Calculated properties

Compound; Symmetry; Case; Method; Remark; Result
B4 Nb3; C2/m, no. 12; vanadium dopant on a niobium site (7-fold site), 1-in-15 replacement; HSE06; -; DOS near EF (about ±0.4 eV) 0.255 states/eV per atom
Ba2 Ir1 O4; I4/mmm, no. 139; selenium dopant on an oxygen site (next to 1 Ir), 1-in-20 replacement; HSE12s; doubtful: the cell isn't fully relaxed; DOS near EF (about ±0.4 eV) 0.254 states/eV per atom
L12 PdCu3; Pm-3m, no. 221; gold dopant on a copper site, 8.33% Au substitution; MS-PBEl; -; DOS near EF (about ±0.4 eV) 0.390 states/eV per atom
Bi1 Ga4 P1 Sb2; P-42m, no. 111; -; PBEsol+D3(BJ); -; "DOS near EF (about ±0.4 eV) 0.066 states/eV per atom; mixing enthalpy with respect to P-43m Ga4PBi3 and P-43m Ga4PSb3 3.962 meV/atom"
Se4 Ta5; I4/m, no. 87; -; SCAN+rVV10; -; DOS near EF (about ±0.4 eV) 0.479 states/eV per atom
C3 Hf5 Sn2; P-1, no. 2; -; r²SCAN+D3(BJ)+SOC; -; DOS near EF (about ±0.4 eV) 0.263 states/eV per atom
Cr1 Mo2 N4 V1; P3m1, no. 156; tantalum dopant on a vanadium site, 1-in-4 replacement; PBEsol; -; "DOS near EF (about ±0.4 eV) 0.422 states/eV per atom; total spin magnetic moment of the cell 0.019 μ_B"
Al4 C1 Hf8 N3; P-3m1, no. 164; -; r2SCAN; -; DOS near EF (about ±0.4 eV) 0.319 states/eV per atom
B3 Hf2; Cmcm, no. 63; gallium dopant on a boron site (site 3 of 3), 1-in-30 replacement; HSE06; -; DOS near EF (about ±0.4 eV) 0.193 states/eV per atom
Al3 Co1 Ru2; Fmmm, no. 69; zinc dopant on an aluminum site (next to 2 Co and 6 Ru), 1-in-12 replacement; LDA; -; DOS near EF (about ±0.4 eV) 0.786 states/eV per atom
C15 TaCr2; -; scandium dopant on a tantalum site, 1-in-8 replacement; r2SCAN; -; DOS near EF (about ±0.4 eV) 0.777 states/eV per atom
Al5 Hf4 Sn1 W2; Cm, no. 8; two dopants in close proximity; mBEEF; -; DOS near EF (about ±0.4 eV) 0.587 states/eV per atom
CsMnAs; P4/nmm; -; HSE06; doubtful: the cell's symmetry or starting geometry may have kept it from a lower structure; DOS near EF (about ±0.4 eV) 0.259 states/eV per atom
ordered In0.75Ga0.25Sb; C2, no. 5; tellurium dopant on an antimony site (site 1 of 2), 1-in-12 replacement; mBEEF; -; DOS near EF (about ±0.4 eV) 0.417 states/eV per atom
Cu2GeS3; Imm2; Se substituting for Ge, 1 in 5; HSE12s; doubtful: the average over energy may be far from the value at the Fermi level itself, and can even change the other way; DOS near EF (about ±0.4 eV) 0.021 states/eV per atom
Au4 Ga1 Sb2 Sn1; I4/mmm, no. 139; neutral antimony on the gold site (next to 1 Ga, 4 Sb and 1 Sn), cell size N_atoms = 32; r²SCAN+D3(BJ)+SOC; -; DOS near EF (about ±0.4 eV) 0.409 states/eV per atom
Al3 Pt5; Pbam, no. 55; iridium dopant on a platinum site (next to 5 Al and 7 Pt), 1-in-20 replacement; PBEsol; -; DOS near EF (about ±0.4 eV) 0.265 states/eV per atom
Mn4CoNi15; P4/mmm; Cu substituting for Mn (site 1 of 2), 25% Cu; r2SCAN; -; "DOS near EF (about ±0.4 eV) 0.765 states/eV per atom; spin polarization near the Fermi level -53.62 %; total spin magnetic moment of the cell 22.76 μ_B; maximum site-projected spin moment 3.636 μ_B"
As1 Cu3 S4; P-43m, no. 215; cobalt dopant on an arsenic site, 1-in-4 replacement; OFR2; -; DOS near EF (about ±0.4 eV) 0.473 states/eV per atom
Co2AlGe; P4/mmm; -; r2SCAN; -; DOS near EF (about ±0.4 eV) 0.476 states/eV per atom
Ba1 Co2 P4; I4/mmm, no. 139; -; PBEsol; -; DOS near EF (about ±0.4 eV) 0.603 states/eV per atom
Y2Mo2O7; I41/amd; -; r2SCAN; -; "DOS near EF (about ±0.4 eV) 0.218 states/eV per atom; spin polarization near the Fermi level 99.95 %; maximum site-projected spin moment 1.756 μ_B"
Ga2 In3 Mg4; C2/m, no. 12; neutral magnesium on the indium site (next to 4 In and 8 Mg), cell size N_atoms = 36; HSEsol; -; DOS near EF (about ±0.4 eV) 0.331 states/eV per atom
A15 V3Si; Pm-3n, no. 223; nickel dopant on a vanadium site, 1-in-24 replacement; optB88-vdW; -; DOS near EF (about ±0.4 eV) 1.106 states/eV per atom
Ge2 Si4 Sn1; P1, no. 1; -; mBEEF; -; DOS near EF (about ±0.4 eV) 0.073 states/eV per atom
Ga6 N5 Sb1; Pm, no. 6; neutral vacancy on the nitrogen sublattice (site 3 of 5), cell size N_atoms = 24; r2SCAN; -; DOS near EF (about ±0.4 eV) 0.145 states/eV per atom
Ni1 Pt1 Y1; P31m, no. 157; -; HSE03; -; DOS near EF (about ±0.4 eV) 0.424 states/eV per atom
HfTi3C2; P63/mmc; neutral Hf vacancy, 48-atom cell; PBEsol; -; DOS near EF (about ±0.4 eV) 0.648 states/eV per atom
Hf5 In3; P63/mcm, no. 193; zirconium dopant on a hafnium site (8-fold site), 1-in-20 replacement; BLYP; -; DOS near EF (about ±0.4 eV) 0.897 states/eV per atom
Ag1 F8 La2; C2/m, no. 12; -; optB88-vdW; -; DOS near EF (about ±0.4 eV) 0.250 states/eV per atom
A15 Ta3Au; Pm-3n; Nb substituting for Au, 1 in 8; r²SCAN+SOC; -; DOS near EF (about ±0.4 eV) 0.948 states/eV per atom
Ga1 Ni2 Sc3; P4/mmm, no. 123; manganese dopant on a nickel site, 1-in-8 replacement; LDA; -; DOS near EF (about ±0.4 eV) 0.728 states/eV per atom